DFT results

DFT-HSE06 predicts that Sb on Y's site in cubic Y2O3 [Ia-3] (charge +1, spin 1/2, on the Y site with 6 O at a mean 2.28 Å, about C3 symmetry, nucleus: Y with 6 O at 2.24 to 2.33 Å, 4.01 Å from the atom with the most spin, mean of 3 alike) (remark: this charge is never the stable one; the isotropic part lacks core polarization) has an isotropic ⁸⁹Y hyperfine coupling a of -2.24 MHz and an axial ⁸⁹Y hyperfine coupling b (A∥ = a + 2b) of -0.31 MHz.